Task: estimate the r²SCAN result for an O atom (bonded to 2 In and 2 Ga; 2.87 Å from the defect) at an O vacancy with one H 2.6 Å away (charge -1; as H on metal; the missing O was bonded to 2 In and 1 Ga; the metals nearest to the vacant site are Ga at 1.6 Å, In at 1.9 Å, In at 2.0 Å, Ga at 3.6 Å and In at 3.7 Å) in amorphous In-Ga mixed oxide with a molar In-to-Ga ratio of 1:1 (remark: not checked against measurements; a learned potential made the glass; metals trap two of the electrons, and in HSE06 such forms are almost never as stable as charge +1; without the cell's charged background, about 0.2 eV higher per unit of positive charge; with the core hole its sign may differ).
Answer: O 1s binding energy shift without final-state effects, relative to the O average in the defect-free film -0.30 eV and initial-state chemical shift of the O 1s XPS binding energy from the same atom's defect-free value -0.10 eV